[vdW-DF-cx] Pd2Au8Ag, film with its surfaces parallel to the (110) planes, about 8 Å thick (on the ordered crystal's own axes), with Cu for the outermost Au: density of states within about 0.2 eV of the Fermi energy = 0.317 states/eV per atom
[r²SCAN] Rh4NiZn, film with its surfaces parallel to the (100) planes, about 13 Å thick (on the ordered crystal's own axes), with Co for the outermost Ni: density of states within about 0.2 eV of the Fermi energy = 1.143 states/eV per atom, DOS spin polarization near E_F = 6.05 %, maximum spin magnetic moment on a single atom = 2.229 Bohr magnetons
[GGA-PBEsol] AgSn5Sb4 in I4/mmm: density of states within about 0.2 eV of the Fermi energy = 0.545 states/eV per atom
[GGA-PBEsol] Ru5Ni in R32, (10-10) slab, 6.6 Å film: density of states within about 0.2 eV of the Fermi energy = 1.390 states/eV per atom
[GGA-PBEsol] α-elemental chromium, (311) slab, 6.4 Å film: density of states within about 0.2 eV of the Fermi energy = 1.134 states/eV per atom
[r²SCAN] Ta4Nb in I4/m, (001) slab, 6.6 Å film: density of states within about 0.2 eV of the Fermi energy = 1.231 states/eV per atom
[rev-vdW-DF2] TiAuAl, film with its surfaces parallel to the (11-20) planes, about 11 Å thick, with Sn for the outermost Al: density of states within about 0.2 eV of the Fermi energy = 0.852 states/eV per atom, DOS spin polarization near E_F = -3.58 %, maximum spin magnetic moment on a single atom = 0.350 Bohr magnetons
[r²SCAN] Cu2PS4 in I-42m, (100) slab, 13.3 Å film: density of states within about 0.2 eV of the Fermi energy = 0.849 states/eV per atom